Calculations on BaCu5S4 (No. 8) with r2SCAN yield a magnetization M of 0.0 μB per atom.
With r2SCAN, we obtain for InPd7Po2 (No. 99) a magnetization M of 0.0 μB per atom.
Calculations on BaNd2O5Pd (No. 127) with r2SCAN (remark: 4f moments left out) yield a magnetization M of 0.0 μB per atom.
With r2SCAN+rVV10, we obtain for Cl2TaTe2 (No. 2) a magnetization M of 0.0 μB per atom.
With r2SCAN+rVV10, we obtain for PbPdY (No. 216) a magnetization M of 0.0 μB per atom.
Calculations on Cs2Nb2B2O9 (Cm) with r2SCAN yield a magnetization M of 0.0 μB per atom.
With r2SCAN, we obtain for B4Ir4Th (No. 86) a magnetization M of 0.0 μB per atom.
With r2SCAN, we obtain for PdTl (No. 221) a magnetization M of 0.0 μB per atom.